First-principles data

We ran RPBE on r²SCAN geometries on Nb-site Hf in amorphous Ni60Nb40 (average over sites) (remark: not checked against measurements; a learned potential made the glass; only 2 sites gave a value) and found that its substitution energy with bulk Hf and bulk Nb as reference states is -0.51 eV.
When a free-standing (111) film of 6 cation layers cut from polar orthorhombic (Pca21) Hf0.5Zr0.5O2 (polar axis c, Hf and Zr in alternate planes, with 1 × (OH⁻ added on the positive face and H⁺ added on the negative face), doped with 2 N for O and 1 O vacancy per 45 Å² cell, dopants in the middle layers) is calculated with r²SCAN+rVV10 (remark: not checked against measurements; sensitive to the arrangement of H; the k-mesh can miss a band edge), the surface ionization energy at the positive end of the polarization is 6.58 eV, the E_vac − E_VBM at the negative polar surface is 5.84 eV, the electron affinity χ of the positively poled surface is 2.66 eV, the χ (P⁻ surface) is 1.92 eV and the calculated band-gap energy (counting any surface states) is 3.9 eV.
When the reactant complex of the gas-phase protolysis Rh(CH3O)Cl2 + CH3OH → Rh(CH3O)2Cl + HCl (singlet) is calculated with ωB97X-D3(BJ), the S_rel (298 K, 1 bar, separated reactants as zero) is -166.9 J/(mol K) and the net Hirshfeld charge on the first reactant moiety is -0.17 e.
We ran HSE06 on C on Si's site with added H near the interface of nitrided SiO2 on the polar faces of 4H-SiC (4H-SiC (0001) Si-face/SiO2 after nitridation, interface 1, 0.7 Å into the 4H-SiC) (remark: one site in one model; the passivant doesn't stay bonded at the defect; this method missed its lab check) and found that its isotropic part of the C-13 hyperfine tensor on the atom with the most spin, charge state 0 is 120.9 MHz.
We ran PBEsol on vacancy-compensated Sc-doped Pca2₁ HfO2, Sc on 6.25% of cation sites and vacancies on 1.56% of O sites (uniform cation-plane-crossing switching path through Pbcm (oxygen crosses), (001) film, ε_biax = -2%, one quasirandom Hf30Sc2O63 cell) (remark: not checked against measurements) and found that its polarisation switching barrier is 142.6 meV per formula unit, its reaction energy of polarization switching, E_final − E_initial, without dopant rearrangement is 1.7 meV per formula unit and its ferroelectric polarization Ps along c, half of the total reversal 2P_s is 66.5 μC/cm².
When an O atom (bonded to 3 In and 1 Ga; 2.57 Å from the defect) at an O vacancy holding two H (charge 0; as two H on metals; the missing O was bonded to 3 In; nearest metals In at 1.9 Å, In at 2.1 Å, In at 2.3 Å, In at 3.1 Å and Ga at 3.4 Å) in amorphous 2:1:1 indium-gallium-zinc oxide is calculated with HSE06 on r²SCAN geometries (remark: such values missed their lab check; a learned potential made the glass), the electric quadrupole coupling constant C_Q of the O-17 nucleus is 2.19 MHz.
We ran DD-PBE0 on HSE06 geometries on the Ca(Al)–H(i) pair in alpha-Al2O3 (charge +2, spin 1, about C1 symmetry, nucleus: Al with 6 O at 1.80 to 2.12 Å, 5.85 Å from the atom with the most spin) (remark: the sign means little, as η is near 1) and found that its quadrupole coupling constant CQ(²⁷Al) is -6.20 MHz.
We ran r²SCAN on r²SCAN+rVV10 geometries on a surface Ga atom (bonded to 3 As, and to F of the adsorbate; 0.3 Å below the adsorbate-free surface's top heavy atom) beside the adsorbed product of the step WF6 → WF5* + F* on pristine GaAs (110) facet (adsorption density 0.74 nm⁻²) (remark: the product may have lower forms; less sure, as electrons probably drifted into a level that the hole pulls down) and found that its Bader charge of Ga with the core hole (hole charge included) is 1.09 e.